First-principles data

Within DFT (PBEsol), ScRhCu2 in P4/mmm is found to have a resistivity times mean free path, ρλ (in the basal plane) of 26.26 10⁻¹⁶ Ω m², a resistivity times mean free path, ρλ (along c) of 32.54 10⁻¹⁶ Ω m², a Poisson's ratio (Hill average) of 0.317, a longitudinal speed of sound in a polycrystal of 5.393 km/s, a transverse speed of sound in a polycrystal of 2.790 km/s and an elastic Debye temperature of 388.9 K.
ScAgCuAl in F-43m was studied in DFT-LDA, where its volume equals 15.4 Å³/atom.
Within HSE06 hybrid DFT, InGa3AlP5 in R3m (on the lattice of InGa3AlAs5) is found to have a computed band gap of 1.35 eV.
Within DD-r²SCANH, HfSn2S6 in R-3 is found to have a computed band gap of 1.81 eV.